DFT results

We ran PBE+D3(BJ) on As2GaSb (P-4m2) and found that its DOS near E_F (about ±0.2 eV) is 0.479 states/eV per atom and its mean magnitude of the group velocity on the Fermi surface is 5.567 10⁵ m/s.

We ran PBE on PtNi3Si4 (Pm) (-1.5% biaxial strain in the (100) plane, other dimensions held) and found that its DOS near E_F (about ±0.2 eV) is 0.287 states/eV per atom, its elastic strain energy is 7.443 meV/atom and its mean in-plane stress σ_∥ (positive = tensile) is -6.232 GPa.

We ran r2SCAN on HfZrCuAl (F-43m) and found that its DOS near E_F (about ±0.2 eV) is 1.584 states/eV per atom and its mean magnitude of the group velocity on the Fermi surface is 2.377 10⁵ m/s.

When TiSi (Cmmm) (at 5 GPa) is calculated with LDA, the DOS near E_F (about ±0.2 eV) is 0.493 states/eV per atom.

We ran revTPSS on InNaO (P4/mmm) (+0.75% biaxial strain in the (001) plane) and found that its DOS near E_F (about ±0.2 eV) is 0.222 states/eV per atom and its mean magnitude of the group velocity on the Fermi surface is 5.351 10⁵ m/s.

When Co4N (Pm-3m) (on the lattice of Mn4N) is calculated with PBEsol, the DOS near E_F (about ±0.2 eV) is 1.350 states/eV per atom, the degree of spin polarisation around E_F is -79.28 %, the shear modulus (VRH average) is 106.1 GPa, the Hill Young's modulus E_H is 276.5 GPa, the elastic constant C11 is 431.2 GPa and the elastic constant C12 is 136.6 GPa.

We ran PBE on C2CoFe (Pmc21) and found that its DOS near E_F (about ±0.2 eV) is 0.542 states/eV per atom, its degree of spin polarisation around E_F is -19.48 % and its largest local spin magnetic moment μ_spin is 2.087 Bohr magnetons.

We ran LDA on a sheet of CuS and found that its DOS near E_F (about ±0.2 eV) is 1.047 states/eV per atom.

We ran WC on WP (tungsten phosphide) (P-6m2) (+3% biaxial strain in (0001), no Poisson relaxation) and found that its DOS near E_F (about ±0.2 eV) is 0.453 states/eV per atom, its mean magnitude of the group velocity on the Fermi surface is 5.961 10⁵ m/s, its elastic strain energy is 38.30 meV/atom and its mean in-plane stress σ_∥ (positive = tensile) is 13.83 GPa.

We ran PBEsol on MgCNi3 (Pm-3m) and found that its DOS near E_F (about ±0.2 eV) is 0.884 states/eV per atom.

When an atomically thin sheet of Se4SnTi (strained +1.5% along both in-plane axes) is calculated with PBE (remark: doubtful), the DOS near E_F (about ±0.2 eV) is 0.236 states/eV per atom.

When C2HfN3Ti4 (R3m) (+1% (0001) biaxial strain) is calculated with r2SCAN, the DOS near E_F (about ±0.2 eV) is 0.282 states/eV per atom, the elastic strain energy is 3.661 meV/atom and the mean in-plane stress σ_∥ (positive = tensile) is 5.895 GPa.

We ran PBEsol on alpha-tin (Fd-3m) (uniaxially strained by +1.6% along [001], zero transverse strain) and found that its DOS near E_F (about ±0.2 eV) is 0.073 states/eV per atom, its elastic strain energy is 1.328 meV/atom and its uniaxial tensile stress (negative in compression) is 0.953 GPa.

We ran PBEsol on Ni3Sb2Sn2 (C2/m) (same cell size and shape as Ni3Sn2Bi2) and found that its DOS near E_F (about ±0.2 eV) is 0.469 states/eV per atom.

We ran LDA on MoSe4Ta (P-6m2) and found that its DOS near E_F (about ±0.2 eV) is 0.450 states/eV per atom.

We ran SCAN on Pd5TlAs (P4/mmm) and found that its DOS near E_F (about ±0.2 eV) is 0.153 states/eV per atom.

When half-Heusler NiSbYb is calculated with PBEsol (remark: doubtful), the DOS near E_F (about ±0.2 eV) is 0.999 states/eV per atom and the mean magnitude of the group velocity on the Fermi surface is 3.122 10⁵ m/s.

We ran PBE on Zn2AgAl (F-43m) (on the lattice of Li2AgAl) and found that its DOS near E_F (about ±0.2 eV) is 0.376 states/eV per atom, its mean magnitude of the group velocity on the Fermi surface is 12.12 10⁵ m/s, its ħω_p (directional average) is 9.548 eV and its directionally averaged resistivity–mean free path product is 6.624 10⁻¹⁶ Ω m².

When WC-type molybdenum monocarbide is calculated with PBEsol, the DOS near E_F (about ±0.2 eV) is 0.212 states/eV per atom, the mean magnitude of the group velocity on the Fermi surface is 5.664 10⁵ m/s, the shear modulus (VRH average) is 258.6 GPa, the Hill Young's modulus E_H is 630.2 GPa, the elastic constant C11 is 657.9 GPa and the elastic constant C12 is 224.5 GPa.

We ran r2SCAN on AuLi2Sb (F-43m) and found that its DOS near E_F (about ±0.2 eV) is 0.053 states/eV per atom.

When Ni3Ag3Sn2 (Pm) (+3.6% biaxial strain in the (001) plane, other dimensions held) is calculated with PBEsol, the DOS near E_F (about ±0.2 eV) is 0.539 states/eV per atom.

When CoCuSbP (P3m1) is calculated with WC, the DOS near E_F (about ±0.2 eV) is 0.535 states/eV per atom and the mean magnitude of the group velocity on the Fermi surface is 4.966 10⁵ m/s.

We ran r²SCAN+rVV10 on As (Cmce) (at 0.5 GPa) (remark: doubtful: it relaxed to a cell whose proportions differ from the given one's by over 8%) and found that its DOS near E_F (about ±0.2 eV) is 0.016 states/eV per atom.

When Si2WZr (Pmmm) (pressurized to 3 GPa) is calculated with WC, the DOS near E_F (about ±0.2 eV) is 0.546 states/eV per atom and the mean magnitude of the group velocity on the Fermi surface is 5.545 10⁵ m/s.

We ran RPBE on Cu2Sc (I4/mmm) (pressurized to 15 GPa) and found that its DOS near E_F (about ±0.2 eV) is 0.370 states/eV per atom and its mean magnitude of the group velocity on the Fermi surface is 5.123 10⁵ m/s.

We ran r2SCAN on In3Lu (Pm-3m) and found that its DOS near E_F (about ±0.2 eV) is 0.406 states/eV per atom.

When ordered Fe3Ge0.5Si0.5 (P4/mmm) (-2% (001) biaxial strain) is calculated with PW91, the DOS near E_F (about ±0.2 eV) is 0.755 states/eV per atom, the degree of spin polarisation around E_F is -62.67 % and the largest local spin magnetic moment μ_spin is 2.194 Bohr magnetons.

When Fe3Sn (P63/mmc) (spin-polarized, FM) is calculated with r2SCAN, the DOS near E_F (about ±0.2 eV) is 0.527 states/eV per atom, the degree of spin polarisation around E_F is -29.95 % and the largest local spin magnetic moment μ_spin is 2.617 Bohr magnetons. Experimentally, Fe3Sn (D0_19, P63/mmc) has an ordered moment of 2.27 μB (for Fe, 77 K).

When Ge4NiRu (R-3m) (+2% (10-10) biaxial strain) is calculated with r2SCAN, the DOS near E_F (about ±0.2 eV) is 0.458 states/eV per atom, the elastic strain energy is 5.372 meV/atom and the mean in-plane stress σ_∥ (positive = tensile) is 2.704 GPa.

We ran r2SCAN on TiAl3-type Ga3Nb and found that its DOS near E_F (about ±0.2 eV) is 0.131 states/eV per atom.

When Ge3Si4 (C2/m) is calculated with LAK, the DOS near E_F (about ±0.2 eV) is 0.282 states/eV per atom.

We ran PBE on O6Pb2TaTi (P4/mmm) and found that its DOS near E_F (about ±0.2 eV) is 0.313 states/eV per atom and its degree of spin polarisation around E_F is 24.17 %.